Crystal & Case & Theory & Remark & Calculated mean energy of the Te p level in the gap (above the valence band edge) [eV] & Calculated bottom of the Te p level in the gap (above the valence band edge) [eV] & Calculated top of the Te p level in the gap (above the valence band edge) [eV] & Occupation of the Te p level between the VBM and CBM [%] & Share on Te of the Te p level in the gap [%] \\
\hline
Te-doped GaN (P63mc, 6.25% of N sites substituted, 2.7×10²¹ cm⁻³) & neutral dopants in a periodic supercell, undoped r2SCAN lattice parameters, without SOC & HSE06 on r2SCAN geometries & not checked against measurements; its carriers are neither clearly free nor bound; the valence band edge is ill-defined & 0.87 & 0.86 & 0.89 & 100 & 42 \\
4H-SiC (P63mc) with Te on 2.78% of the Si sites (1.3×10²¹ cm⁻³) & periodic array of neutral dopants, site beside 4 C (quasi-cubic), at the undoped r2SCAN lattice, site symmetry m, no spin-orbit coupling & TASK on r2SCAN geometries & not checked against measurements; another form is close in energy, and other methods may prefer it & 2.06 & 1.86 & 2.28 & 100 & 32 \\